1. Hf2TaB6 in P6/mmm: r²SCAN bulk elastic modulus 280 GPa
2. GeIn<sub>2</sub>STe<sub>2</sub> in P3m1: PET-MAD-S 1.6 (machine-learned potential) (remark: without LO-TO splitting) highest optical phonon frequency at Γ 207 1/cm